First-principles data

Within rev-vdW-DF2, AlI2/RhAl(110) with mixed Al/Rh termination (remark: a pose with a barely broken bond is lower; some starts fell apart, so it may be short-lived) is found to have a shortest bond from adsorbate Al to surface Rh of 2.34 Å, a shortest bond from adsorbate Al to surface Al of 3.06 Å, a shortest bond from adsorbate I to surface Rh of 2.76 Å and a longest Al-I bond length within the adsorbate of 2.83 Å. Within rev-vdW-DF2, Al(hfac)(CH3) adsorbed on Rh(211) (hfac: hexafluoroacetylacetonate) is found to have a shortest bond from adsorbate Al to surface Rh of 2.39 Å, a shortest bond from adsorbate C to surface Rh of 2.10 Å, a Al-C bond length within the adsorbate of 2.28 Å, a Al-O bond length within the adsorbate of 1.82 Å, a O-C bond length within the adsorbate of 1.34 Å and a longest C-C bond length within the adsorbate of 1.53 Å.